{"compound": "clean (110) facet of Mo", "system": "reaction [C2H5O]* + Mo(PhEt)2 → [C2H5O]Mo(PhEt)* + PhEt (Mo(PhEt)2 = bis(ethylbenzene)molybdenum) at a full inhibitor layer of ethanol (bound by EtOH → C2H5O* + ½ H2; 5.9 per nm²), 10 Pa gas pressure, 1.54 nm² cell", "method": "transition-state theory on r2SCAN+rVV10", "remark": "not checked against measurements; from a constrained structure, not a true saddle; with estimated vibrations", "log10 of the prefactor of the reaction from the adsorbed state in s⁻¹ (250 °C)": 12.5, "log10 of the rate constant of the reaction from the adsorbed state in s⁻¹ (250 °C)": -25.0}
{"compound": "gaseous SiH(NiPr2)", "system": "name: (diisopropylamido)hydridosilicon", "method": "PBE0-D3(BJ)//ωB97X-D3(BJ)", "remark": "not checked against measurements; more diffuse functions might bind the anion more", "adiabatic electron affinity [eV]": 0.20, "anion vertical detachment energy [eV]": 0.24}
{"compound": "gas-phase reaction Al(SiMe3)3 → Al(SiMe3)2 + SiMe3", "method": "CCSD(T)//PBE0-D3(BJ)", "remark": "not checked against measurements", "bond dissociation enthalpy at 298 K [kJ/mol]": 278.1}
{"compound": "amorphous InGaO_x (In/Ga = 2/1)", "system": "O atom (bonded to 3 In and 1 Ga; 2.89 Å from the defect) at an O vacancy holding one H (charge +1; as H on metal; the missing O was bonded to 1 In and 2 Ga; nearest metals Ga at 2.1 Å, Ga at 2.5 Å, In at 3.1 Å, Ga at 3.2 Å and Ga at 3.6 Å)", "method": "LAK on r2SCAN geometries", "remark": "such values missed their lab check; a learned potential made the glass", "quadrupole coupling C_Q of ¹⁷O [MHz]": 3.24}
{"compound": "a-InGaZnO4 (cooling rate 270 K/ps)", "system": "O atom (bonded to 1 In, 1 Ga and 1 Zn; 3.72 Å from the defect) at an O vacancy (charge 0; the missing O was bonded to 1 In, 1 Ga and 2 Zn; nearest metals Ga at 1.5 Å, Zn at 1.8 Å, In at 2.3 Å, Zn at 2.6 Å and Ga at 3.4 Å)", "method": "r²SCAN", "remark": "such values missed their lab check; a learned potential made the glass; the structure isn't a minimum in HSE06; includes a lasting rearrangement of the glass", "quadrupole coupling C_Q of ¹⁷O [MHz]": 4.83, "field-gradient asymmetry η": 0.47}
{"compound": "clean (110) facet of W", "system": "reaction Zr(NMe2)4 → C8H23N4Zr* + H* (by C-H scission; Zr(NMe2)4 = tetrakis(dimethylamido)zirconium), 1.13 nm² surface unit cell", "method": "r2SCAN+rVV10", "remark": "not checked against measurements", "reaction energy (from the separated reactants to the adsorbed products, with the surface annealed) [eV]": -5.18}
{"compound": "α-BeO", "system": "H(i) center, defect charge of +1", "method": "PBEsol (partly with r2SCAN force constants) + T-matrix", "remark": "not checked against measurements; the defect's scattering is probably a little low; a weak resonance can come from the cell's size; rough, as an atom is too loosely held to be harmonic", "resonant phonon-scattering frequency [THz]": 3.4}
{"compound": "amorphous mixed oxide of indium, gallium and zinc in the atomic proportions 4:2:3", "system": "O atom (bonded to 3 In at 2.06 to 2.25 Å), defect-free quenched configuration #6", "method": "LAK on r2SCAN geometries", "remark": "such values missed their lab check; a learned potential made the glass", "quadrupole coupling C_Q of ¹⁷O [MHz]": -4.11}
{"compound": "the reaction CNH2* → NH2* + C* on Ni(111)", "method": "RPBE//rev-vdW-DF2", "activation barrier from the adsorbed reactant [eV]": 2.02}
{"compound": "zinc blende GaAs", "system": "Ba(Ga) center, q = -1, Ba relaxed off-site, no electron–phonon scattering, defect density 1e20 cm⁻³", "method": "r2SCAN + T-matrix and Boltzmann transport", "remark": "this method missed its lab check on dopants that give free carriers; the defect's scattering is probably a little low; rough, as an atom is too loosely held to be harmonic", "mean phonon-defect scattering rate (0.5 THz) [ns⁻¹]": 3.7, "mean phonon-defect scattering rate (1 THz) [ns⁻¹]": 12, "mean phonon-defect scattering rate (1.5 THz) [ns⁻¹]": 110, "mean phonon-defect scattering rate (2 THz) [ns⁻¹]": 100, "mean phonon-defect scattering rate (3 THz) [ns⁻¹]": 74, "mean phonon-defect scattering rate (4 THz) [ns⁻¹]": 28}
{"compound": "Ru(PhEt)(chd) adsorbed on Ru(0001)", "system": "PhEt: ethylbenzene, chd: 1,3-cyclohexadiene", "method": "rev-vdW-DF2", "shortest bond from adsorbate C to surface Ru [Å]": 2.20, "longest C-C bond length within the adsorbate [Å]": 1.54, "longest Ru-C bond length within the adsorbate [Å]": 2.33}
{"compound": "YGa2", "space_group": "P6/mmm", "system": "r2SCAN structure", "method": "HSE06 + Boltzmann transport with a constant mean free path", "remark": "not checked against measurements; the lattice has imaginary phonons at 295 K in one or more functionals", "transverse orbital magnetoresistance Δρ/ρ (averaged over three axes, with field times mean free path at 100 T nm) [%]": 0.64, "transverse orbital magnetoresistance Δρ/ρ (averaged over three axes, with field times mean free path at 1000 T nm) [%]": 24, "longitudinal orbital magnetoresistance Δρ/ρ (averaged over three axes, with field times mean free path at 100 T nm) [%]": 0.26, "longitudinal orbital magnetoresistance Δρ/ρ (averaged over three axes, with field times mean free path at 1000 T nm) [%]": 12}
{"compound": "amorphous indium gallium zinc oxide (In:Ga:Zn = 2:3:1 in atomic ratio) with interstitial oxygen", "system": "site optimized at q = 0 to a peroxide unit, with In neighbors 2.16 and 2.26 Å from one O and 2.16 and 2.24 Å from the other", "method": "r²SCAN", "remark": "a learned potential made the glass; not checked against measurements, and a related check on crystals missed; the RPA puts such levels lower in energy; one site in one model", "transition level below conduction band (0/-2) [eV]": 1.21}
{"compound": "HfCuSi", "space_group": "Pnma", "system": "r2SCAN structure, axes b < a < c", "method": "r2SCAN + spin-orbit coupling", "ballistic conductance per area (across the (001) plane) [×10¹⁵ S/m²]": 0.334, "ballistic conductance per area (across the (100) plane) [×10¹⁵ S/m²]": 0.468, "ballistic conductance per area (across the (010) plane) [×10¹⁵ S/m²]": 0.370, "ballistic conductance per area (across the (110) plane) [×10¹⁵ S/m²]": 0.392, "ballistic conductance per area (across the (101) plane) [×10¹⁵ S/m²]": 0.436, "ballistic conductance per area (across the (011) plane) [×10¹⁵ S/m²]": 0.367}
{"compound": "YAl3N4", "space_group": "Cm", "system": "Cu on Al's site, an ordered alloy, on the 2a site with 4 N neighbours at a mean 1.96 Å", "method": "HSE", "remark": "less sure for a partly filled d or f shell; a charge may not be stable; the carriers may be the host's own; the host's gap may be too narrow; this method missed its lab check", "transition level above valence band (+4/+3) [eV]": 0.24, "transition level below conduction band (+4/+3) [eV]": 3.50}
{"compound": "gaseous MoCp2F2⁺", "system": "doublet, cation of: bis(cyclopentadienyl)difluoromolybdenum", "method": "ωB97X-D3(BJ)", "zero-point energy [eV]": 4.842}
{"compound": "a-HfO2/a-SiO2 capacitor with TiN(001) top and bottom electrodes and an extra 1.7 O atoms per nm²", "system": "O atom (bonded to 4 Hf at 2.09 to 2.58 Å; 2.4 Å from the defect's centre; 4.0 Å into the amorphous HfO2 from the electrode's outer plane) at an O vacancy (4.5 Å into the amorphous HfO2 from the electrode's outer plane) in a stack", "method": "r²SCAN", "remark": "one small model of the interface; a lower structure may be missing", "Bader charge of O (ground state) [e]": -1.37, "gain of electrons on the atom with a core hole (in the bands within about 1 eV of the Fermi level)": 0.00}
{"compound": "K atom dissolved interstitially in amorphous Na2Si2O5", "system": "electron chemical potential at midgap", "method": "DD-PBE0 on r2SCAN geometries", "remark": "not checked against measurements; a learned potential made the glass", "most stable charge state [e]": 1}
{"compound": "MoN", "space_group": "No. 62", "system": "Ni diffusing by the vacancy mechanism, substituting for Mo, with an Mo vacancy partner, cell setting b < c < a, rich conditions bounded by the elemental phases or by spontaneous vacancy formation, other compounds neglected", "method": "RPBE on r2SCAN geometries", "remark": "the same calculation in r2SCAN missed its lab check; the perfect host can distort, which makes this less sure; diffusion in real samples may be far faster", "activation energy of diffusion with equilibrium vacancies (Mo-rich) [eV]": 2.39, "activation energy of diffusion with equilibrium vacancies (N-rich) [eV]": 1.95}
{"compound": "gaseous Fe(NO)2", "system": "name: dinitrosyliron", "method": "binary-encounter-Bethe (BEB) theory on Hartree-Fock orbitals with an ωB97M-V threshold", "remark": "not checked against measurements; its ionization threshold is unsure; Hartree-Fock's electronic state may differ from DFT's; spin-contaminated", "total electron-impact ionization cross section at 70 eV [Å²]": 8.00, "total electron-impact ionization cross section at 100 eV [Å²]": 8.33, "total electron-impact ionization cross section at 200 eV [Å²]": 7.42, "total electron-impact ionization cross section at 500 eV [Å²]": 4.84, "total electron-impact ionization cross section at 1000 eV [Å²]": 3.08}
{"compound": "layered hexagonal Al0.75Sc0.25N, held flat, with Si substituted on 12.5% of cation sites and 4.17% of cation sites left vacant for charge compensation", "system": "no applied stress, one SQS realization with cell contents Al28Sc12Si6N48", "method": "r2SCAN+rVV10", "remark": "not checked against measurements", "energy relative to the wurtzite phase [meV per formula unit]": 163.9}
{"compound": "clean (111) facet of Cu", "system": "reaction [C5H7O2]* + Ta(NMe2)5 → NMe2* + [C5H7O2]Ta(NMe2)4* (Ta(NMe2)5 = pentakis(dimethylamido)tantalum) at a full inhibitor layer of acetylacetone (enol) (bound by Hacac → C5H7O2* + ½ H2; 2.7 per nm²), 10 Pa gas pressure, 1.48 nm² cell", "method": "transition-state theory on r2SCAN+rVV10", "remark": "not checked against measurements; from a constrained structure, not a true saddle; with estimated vibrations", "log10 of the prefactor of the reaction from the adsorbed state in s⁻¹ (250 °C)": 14.1, "log10 of the rate constant of the reaction from the adsorbed state in s⁻¹ (250 °C)": 0.1}
{"compound": "amorphous Ta2O5 film surface with an areal OH density of 4.7/nm²", "system": "(cyclopentadienyl)trimethoxohafnium adsorbed, 10 Pa gas pressure, 1.27 nm² cell", "method": "transition-state theory on ωB97M-V//r2SCAN+rVV10", "remark": "not checked against measurements; includes a rearrangement of the surface; one patch of a glass that a learned potential made; the slab has a lower form", "log10 of the equilibrium fractional coverage by the intact molecule, ignoring reactions (250 °C)": 0.0}
{"compound": "amorphous In-Ga-Zn oxide (In:Ga:Zn = 3:1:1)", "system": "O atom (bonded to 2 In, 1 Ga and 1 Zn; 3.56 Å from the defect) at an O vacancy (charge 0; the missing O was bonded to 2 In and 1 Zn; nearest metals In at 1.3 Å, In at 2.2 Å, Zn at 2.8 Å, Ga at 3.2 Å and In at 3.5 Å)", "method": "r²SCAN", "remark": "such values missed their lab check; a learned potential made the glass; includes a lasting rearrangement of the glass", "quadrupole coupling C_Q of ¹⁷O [MHz]": -4.13, "field-gradient asymmetry η": 0.47}